Computed values

LAK on r2SCAN geometries gives an O atom (bonded to 1 In and 2 Ga; 3.44 Å from the defect) at an O vacancy holding one H (charge +1; as H on metal; the missing O was bonded to 2 In and 1 Ga; nearest metals Ga at 1.9 Å, In at 2.1 Å, In at 2.7 Å, In at 3.5 Å and In at 3.6 Å) in a-InGaZnO4 (remark: such values missed their lab check; a learned potential made the glass) an oxygen-17 quadrupolar coupling C_Q of 4.90 MHz.